Computed values

r2SCAN meta-GGA predicts that 1L AgAlP2S6 (CuInP2S6 prototype) (in a form with no polar shift, on its own relaxed lattice) (remark: not checked against measurements; it has no polar well) has an E − E_polar of -0.04 meV per 10-atom cell. r2SCAN meta-GGA predicts that 1L CuGaP2S6 (CuInP2S6 prototype) (in a form with no polar shift, on the polar form's lattice) (remark: not checked against measurements) has an E − E_polar of 275.34 meV per 10-atom cell. DFT (PBEsol) gives 1L CuInP2Se6 (CuInP2S6 prototype) (at +2% biaxial strain, in a form with no polar shift, on the polar form's lattice) (remark: not checked against measurements) an E − E_polar of 104.52 meV per 10-atom cell. DFT (PBEsol) predicts that 1L CuYP2S6 (CuInP2S6 prototype) (in a form with no polar shift, on its own relaxed lattice) (remark: not checked against measurements) has an E − E_polar of 139.20 meV per 10-atom cell. DFT-LDA predicts that 1L CuBiP2S6 (CuInP2S6 prototype) (in a form with the mobile ion in the middle plane, moved towards the other metal, on the polar form's lattice) (remark: not checked against measurements) has an E − E_polar of 152.95 meV per 10-atom cell.